compound, space group, system, functional, quadrupole coupling eQVzz/h of ¹¹⁵In [MHz], net spin on the atom (in its Voronoi cell) [electrons]
bixbyite In2O3, Ia-3, "Ga on In's site, charge +1, spin 1/2, on the In site with 6 O at a mean 2.18 Å, about C1 symmetry, nucleus: In with 6 O at 2.11 to 2.34 Å, 2.34 Å from the atom with the most spin", PBEsol on HSE06 geometries, 169, -0.004
Ga1 In1 O4 Zn1, No. 10, "Mn on the Ga site (Mn_{Ga}), Ga and Zn ordered in rows, charge +1, spin 3/2, about Cs symmetry, nucleus: In with 6 O at 2.15 to 2.33 Å, 3.65 Å from the atom with the most spin", PBEsol on HSE06 geometries, 233, 0.004